crystal & space group & theory & result \\
\hline
CdZn3S3Te & P3m1 & PET-MAD-S 1.6 (machine-learned potential) & Hill-averaged shear modulus GH 24.77 GPa; Hill-averaged Young's modulus 65.51 GPa; elastic constant C11 93.63 GPa; elastic constant C12 45.90 GPa; elastic constant C13 39.47 GPa; elastic constant C33 118.0 GPa \\
MgSn5 & P-6m2 & HSE06 hybrid DFT & density of electronic states g(E) within roughly 0.2 eV on either side of the Fermi level 0.445 states/eV per atom \\
La3SbAs2 & Immm & HSE06 hybrid DFT & density of electronic states g(E) within roughly 0.2 eV on either side of the Fermi level 0.051 states/eV per atom; Hill-averaged shear modulus GH 40.37 GPa; Hill-averaged Young's modulus 100.2 GPa; Voigt-Reuss-Hill Poisson ratio ν_VRH 0.240; aggregate compressional wave velocity VP 4.404 km s⁻¹; transverse sound velocity vt of the polycrystalline aggregate 2.575 km s⁻¹ \\
Rb2AuBr & R-3m & SevenNet-l3i5 (machine-learned potential) & lowest zone-centre optic mode frequency (negative when imaginary) 36.73 1/cm \\